First-principles data

[r2SCAN] BeSi₃/a-HfO₂ stack (remark: a learned potential made the glass): work function of the parted electrode = 4.233 eV, unrelaxed work of separation = 3.025 J/m²
[r2SCAN] crystalline Ta₃HfC₄/a-Al₂O₃ stack, with 2 interfacial O atoms per nm² (remark: a learned potential made the glass): work function of the parted electrode = 5.332 eV, unrelaxed work of separation = 3.183 J/m²
[r2SCAN] crystalline TaTiN₂/a-ZrO₂ stack (remark: a learned potential made the glass): work function of the parted electrode = 2.879 eV, unrelaxed work of separation = 2.390 J/m²
[r2SCAN] crystalline RuTa/a-HfO₂ stack (remark: a learned potential made the glass): work function of the parted electrode = 4.320 eV, unrelaxed work of separation = 3.400 J/m²
[r2SCAN] AgSr/a-Al₂O₃ stack (remark: a learned potential made the glass): work function of the parted electrode = 2.527 eV, unrelaxed work of separation = 1.928 J/m²
[r2SCAN] CdPt/a-Al₂O₃ stack (remark: a learned potential made the glass): work function of the parted electrode = 4.039 eV, unrelaxed work of separation = 1.105 J/m²
[r2SCAN] crystalline Zr3AlC4 on amorphous ZrO2 (remark: a learned potential made the glass): work function of the parted electrode = 4.250 eV, unrelaxed work of separation = 3.563 J/m²
[r2SCAN] Ba₃Ti/a-HfO₂ stack (remark: a learned potential made the glass): work function of the parted electrode = 2.402 eV